At the r2SCAN level, a lead-on-silver substitution (PbAg) in Ag₂IrF₆ (P3̄1m, trigonal) (doped with 8.33% lead) shows a net spin moment of the cell of 5 μB and a largest spin moment on one atom of 0.479 μB. According to PBEsol, a neutral sulfur antisite on the silver site (SAg) in BaLaAgS₃ (P2₁/m, monoclinic) (24 atoms per supercell) (remark: doubtful: the moment doesn't fit the electron count, so bands are partly filled on this k-mesh) has a net spin moment of the cell of 0.768 μB and a largest spin moment on one atom of 0.162 μB. At the PBEsol level, a bismuth-on-hafnium substitution (BiHf) in t-hafnium(IV) oxide (1/16 substitution) shows a net spin moment of the cell of 1 μB and a largest spin moment on one atom of 0.144 μB. At the PBEsol level, a cobalt-on-niobium substitution (CoNb) in lithium niobite (P6₃/mmc, hexagonal) (doped with 25% cobalt) (remark: doubtful: the moment doesn't fit the electron count, so bands are partly filled on this k-mesh) shows a net spin moment of the cell of 3.724 μB and a largest spin moment on one atom of 2.775 μB. At the r²SCAN50 level, a neutral copper antisite on the tellurium site (Cu(Te)) in Cu₃VSe₂Te₂ (Cmm2, orthorhombic) (32 atoms per supercell) shows a net spin moment of the cell of 1 μB and a largest spin moment on one atom of 1.726 μB. At the r²SCAN+rVV10 level, a platinum-on-tungsten substitution (PtW) (next to 6 Se) in W₃MoSe₃Te₅ (P3m1, trigonal) (1/9 substitution) (remark: doubtful: the moment doesn't fit the electron count, so bands are partly filled on this k-mesh) shows a net spin moment of the cell of 1.862 μB and a largest spin moment on one atom of 0.632 μB. At the LDA level, a germanium-on-oxygen substitution (GeO) in Föppl-structure dilithium peroxide (1/16 substitution) shows a net spin moment of the cell of 0.001 μB and a largest spin moment on one atom of 0.000 μB. At the r2SCAN level, a molybdenum-on-silver substitution (MoAg) in silver thioaluminate (P3m1, trigonal) (1/9 substitution) shows a net spin moment of the cell of 5 μB and a largest spin moment on one atom of 3.076 μB.